When TiSbP3 (Pm) is calculated with r2SCAN (remark: doubtful: the cell and its end members may not have kept one structure), the ΔH_mix relative to TiP4 (Cmmm) and TiSb4 (Cmmm) is 59.69 meV/atom. We ran PBEsol on TiSb3P (Pm) (remark: doubtful: the cell and its end members may not have kept one structure) and found that its ΔH_mix relative to TiP4 (Cmmm) and TiSb4 (Cmmm) is 42.55 meV/atom. We ran optB88-vdW on TiSb2P2 (Amm2) (remark: doubtful: it includes the strain energy of another functional's geometry) and found that its ΔH_mix relative to TiP4 (Cmmm) and TiSb4 (Cmmm) is 34.53 meV/atom.